Task: estimate the rMS-RPBEl result for Sr4STe2Se (Cmmm, no. 65) (remark: doubtful: it includes the strain energy of another functional's geometry).
Answer: mixing energy relative to Sr4SSe3 and Sr4STe3 in the Cmmm structure 36.40 meV per atom